Simulation summary

We ran PBEsol, with HSE06's band energies on CoLiS2 (space group P-3m1) (carriers: holes) and found that its acoustic-phonon contribution to the hole resistivity, to the nearest 5% is 15 % and its hole density-of-states effective mass (HSE06 bands) is 2.37 m_e.
When BiNaSe2 (space group R-3m) (carriers: holes) is calculated with PBEsol, with HSE06's band energies, the acoustic-phonon contribution to the hole resistivity, to the nearest 5% is 5 % and the hole density-of-states effective mass (HSE06 bands) is 5.46 m_e.
When chalcopyrite lithium aluminum telluride (carriers: holes) is calculated with PBEsol, with HSE06's band energies, the acoustic-phonon contribution to the hole resistivity, to the nearest 5% is 0.0 % and the hole density-of-states effective mass (HSE06 bands) is 0.57 m_e.
We ran PBEsol, with HSE06's band energies on Al2LiNaTe4 (space group I-4) (carriers: holes) and found that its acoustic-phonon contribution to the hole resistivity, to the nearest 5% is 10 % and its hole density-of-states effective mass (HSE06 bands) is 0.65 m_e.